Computed values

formula & space group & case & theory & remark & top zone-centre optical mode [cm-1] \\
\hline
BaCa$_4$Cd & P4/mmm & - & HSE06 hybrid DFT & without LO-TO splitting & 163 \\
Ga$_3$BN$_2$P$_2$ & P3m1 & on the lattice of Al3BN2P2 & HSE06 hybrid DFT & without LO-TO splitting & 927 \\